First-principles data

| Crystal | Symmetry | Functional | Result |
|---|---|---|---|
| Ca2LaInO | No. 123 | DFT (r2SCAN) | magnitude of CQ(La) 20.3 MHz; maximum lanthanum nuclear quadrupole resonance (NQR) frequency 4.35 MHz; Vzz at the In nucleus 2.94 ×10²¹ V/m²; (Vxx − Vyy)/Vzz at the In site 0.00; magnitude of CQ(In) 54.9 MHz; maximum indium nuclear quadrupole resonance (NQR) frequency 9.15 MHz |
| Cs3KAu2O | No. 71 | DFT (r2SCAN) | magnitude of CQ(O) 1.34 MHz; maximum oxygen nuclear quadrupole resonance (NQR) frequency 0.380 MHz |
| Rb2NiBr2Cl2 | Cmmm | r2SCAN+U+rVV10 | magnitude of CQ(Ni) 63.8 MHz; maximum nickel nuclear quadrupole resonance (NQR) frequency 32.0 MHz; Vzz at the Br nucleus 19.8 ×10²¹ V/m²; (Vxx − Vyy)/Vzz at the Br site 0.68; magnitude of CQ(Br) 148 MHz; maximum bromine nuclear quadrupole resonance (NQR) frequency 79.5 MHz |
| BaSr2CoF8 | No. 10 | r2SCAN+U | magnitude of CQ(Sr) 22.2 MHz; maximum strontium nuclear quadrupole resonance (NQR) frequency 3.70 MHz; Vzz at the Co nucleus 6.35 ×10²¹ V/m²; (Vxx − Vyy)/Vzz at the Co site 0.06; magnitude of CQ(Co) 64.5 MHz; maximum cobalt nuclear quadrupole resonance (NQR) frequency 13.8 MHz |